According to r2SCAN meta-GGA, a neutral Sb monovacancy in Sr₂SbSnAs in P1̄ (30-atom cell) has a largest displacement of a host atom of 0.317 Å. At the DFT (PBEsol) level, a neutral Ag monovacancy (site 1 of 3) in YAg₉Bi₂ in C2/m (36-atom cell, from the pure elements) shows a formation energy of 0.35 eV. According to DFT (PBEsol), a neutral Co monovacancy (next to 2 Co, 4 Fe and 6 Pd) in Fe₂Co₃Pd₃ in P4̄m2 (32-atom cell, from the pure elements) has a formation energy of 1.58 eV. According to vdW-DF-cx, a thin (110)-oriented layer of Ru₃Ir₂NiAl₂ (about 8 Å thick (on the ordered crystal's own axes), with Ga for the outermost Al) has a calculated energy gap of 0.00 eV. According to HSE06 hybrid DFT, a neutral C interstitial in Ba2Al7Ge in P-4m2 (40-atom cell, from the pure elements) (remark: doubtful: it includes the strain energy of another functional's geometry) has a formation energy of 1.16 eV. According to HSE06 hybrid DFT, As substituting for Ge in Sr3Ga2GeSi in C2 (1 in 5) has a density of electronic states g(E) within roughly 0.4 eV on either side of the Fermi level of 0.259 states/eV per atom. According to MACE-MPA-0+D3(BJ) (machine-learned potential), ordered W₀.₅Mo₀.₅S₀.₅Se₁.₅ in P2/m has a G_Hill of 30.40 GPa, a Hill Young's modulus E_H of 75.52 GPa and a Hill-averaged Poisson ratio of 0.242. At the WC level, Hf₃Si₂ in P4/mbm shows a density of electronic states g(E) within roughly 0.4 eV on either side of the Fermi level of 0.641 states/eV per atom. At the DFT (PBEsol) level, the (11-20) surface of θ-TaN in P-6m2 (4.4 Å film) shows a density of electronic states g(E) within roughly 0.2 eV on either side of the Fermi level of 1.075 states/eV per atom. According to HSE03, Li3NbO4 in C2/m has a calculated energy gap of 3.54 eV. At the DFT (PBEsol) level, a (001)-oriented ReTe₂ surface in Pa3̄ (13.1 Å film) shows a work function of 4.62 eV. At the HSE06 hybrid DFT level, Sn substituting for Sb (8-fold site) in CaZn2Sb2 in Amm2 (1 in 12) (remark: doubtful: it includes the strain energy of another functional's geometry) shows a substitution energy E_sub of 1.03 eV. At the r2SCAN+D3(BJ) level, a Se substitutional on Te (6-fold site) in sulphotsumoite (Bi₃Te₂S) (25% Se) shows a unit cell dimension a of 4.282 Å, an average distance from the dopant site to its 6 nearest neighbors of 3.091 Å and a change in average atomic volume of -2.342 %. At the vdW-DF3-opt2 level, the (100) surface of SrAuCuSi2 in I-4m2 (4.2 Å film) (remark: doubtful: it includes the strain energy of another functional's geometry) shows a surface energy per unit area of 1.12 J/m^2. According to SevenNet-0 (machine-learned potential), a (010)-oriented Ru₂AgCu₃ surface in Amm2 (3.8 Å film) has a surface energy per unit area of 1.69 J/m^2. According to HSE06 hybrid DFT, Ba4SrZn5 in P4/mmm has a calculated energy gap of 0.00 eV.